First-principles data

Formula & Space group & Case & Theory & Calculated bandgap energy [eV] \\
\hline
HgMgSeTe & R3m & - & PBE+D3(BJ) & 0.00 \\
BAlP2 & P-4m2 & - & HSEsol & 1.24 \\
C$_{6}$Si$_{5}$Sn & R3 & +1.6% isotropic strain within the (0001) plane & GFN1-xTB (tight binding) & 2.97 \\
Al$_{4}$SSe$_{2}$Te & P3m1 & shear strain of +2.25% between the [1$\bar{1}$00] and [0001] directions & r2SCAN+rVV10 & 1.04 \\
In$_{4}$SSe$_{3}$ & P3m1 & - & r2SCAN+D4 & 0.95 \\
MoSeTe & P$\bar{3}$m1 & - & hybrid DFT (HSE06) & 0.87 \\
VNbC2 & P-6m2 & -1.5% biaxial strain in the (0001) plane & AM05 & 0.00 \\
NbWTe4 & P-6m2 & - & rev-vdW-DF2 & 0.00 \\
scandium indium nitride (Sc$_{2}$InN$_{3}$) & Immm & - & DFT-PBE & 1.14 \\
gallium aluminum arsenide (GaAlAs$_{2}$) & R3m & cell parameters taken from GaAlP$_{2}$ & DFT (r2SCAN) & 1.54 \\
S$_{3}$TeW$_{2}$ & P3m1 & - & DFT (r2SCAN) & 0.56 \\
SnPN3 & Amm2 & - & PBE0@PBE & 3.38 \\